Simulation summary

formula	system	theory	remark	length of the shortest cell axis [Å]	length of the intermediate cell axis [Å]	length of the longest unit-cell vector [Å]	volume per f.u. [Å³]	Δr_max from ideal atomic positions [Å]
anatase-phase TiO₂ in which 1 Sc and 1 Ta replace Ti atoms in a cell of 8 formula units	lowest arrangement found, stress-free, space group P-42m	r²SCAN+rVV10	not checked against measurements	3.811	3.811	9.705	35.24	0.13
anatase-phase TiO₂ in which 4 Ga and 4 Sb replace Ti atoms in a cell of 8 formula units	lowest arrangement found, stress-free, space group P2/c	r²SCAN+rVV10	not checked against measurements	3.881	3.881	9.567	36.02	0.08